Compound  Space group  Case  Functional  Remark  Substitution energy [eV]
TiTaC2  R-3m, #166  vanadium dopant on a tantalum site, 1 in every 8 substituted  MACE-MPA-0 (machine-learned potential)  -  0.32
β-lithium orthophosphate  -  sulfur dopant on an oxygen site (site 2 of 3), 1 in every 16 substituted  DFT-LDA  doubtful: it includes the strain energy of another functional's geometry  4.04
Si5Ge4Sn  Imm2, #44  antimony dopant on a germanium site (next to 4 Ge), 1 in every 20 substituted  r2SCAN meta-GGA  doubtful  0.96
HfZrSi2O8  I-4m2  Ga substituting for Si (site 2 of 2), 1 in 6  r2SCAN meta-GGA  doubtful: it includes the strain energy of another functional's geometry  6.42